Calculated properties

[HSE06] Ga8PAs7 in R3, Si substituting for Ga (site 2 of 4), 1 in 16: computed E_gap (HOMO-LUMO) = 0.000 eV
[HSE12] Y3CuO6 in P-1, no. 2, point defect Sc_Y (6-fold site), 1 out of 9: computed E_gap (HOMO-LUMO) = 2.860 eV
[HSE06+D3(BJ)] H2VSeO5 in P-1, no. 2, point defect N_O (next to 1 Se and 2 V), 1 out of 20: computed E_gap (HOMO-LUMO) = 1.552 eV, cell spin magnetic moment = 3 μ_B, max. atomic spin moment ms = 0.814 μ_B
[CAM-B3LYP] K2SCl6 in C2/m, no. 12, point defect Bi_S, 1 out of 4: computed E_gap (HOMO-LUMO) = 3.409 eV, cell spin magnetic moment = 1 μ_B, max. atomic spin moment ms = 0.135 μ_B
[PBEsol] Ga3PAsSb in P1, no. 1: computed E_gap (HOMO-LUMO) = 0.000 eV
[TASK] YH2Cl in P6/mmm, no. 191, point defect Se_Cl, doped with 25% selenium: computed E_gap (HOMO-LUMO) = 0.000 eV
[HSE06] Ca3SiO in Imma, no. 74, point defect Cr_Ca (10-fold site), doped with 16.7% chromium: computed E_gap (HOMO-LUMO) = 0.000 eV, cell spin magnetic moment = 4 μ_B, max. atomic spin moment ms = 3.437 μ_B
[DD-RSH-CAM] Ba2LaFeO6 in Fm-3m, no. 225, point defect v_Ba⁰, 30-site supercell (remark: not the ground state): computed E_gap (HOMO-LUMO) = 1.021 eV, cell spin magnetic moment = 11 μ_B, max. atomic spin moment ms = 3.587 μ_B
[PBEsol] Cd2Sn2P3Sb in C2, no. 5, point defect Se_P (site 2 of 2), 1 out of 12: computed E_gap (HOMO-LUMO) = 0.000 eV
[LDA (VWN)] Ga5AlP4As2 in Pm, Pb substituting for Ga (site 3 of 5), 20% Pb: computed E_gap (HOMO-LUMO) = 0.000 eV
[PBEsol0] Mg3VO4 in P2/c, no. 13, point defect Li_i⁰, 32-site supercell: computed E_gap (HOMO-LUMO) = 0.000 eV
[BEEF-vdW] Ba3SiCl2 in Immm, no. 71, point defect v_Si⁰, 30-site supercell: computed E_gap (HOMO-LUMO) = 0.000 eV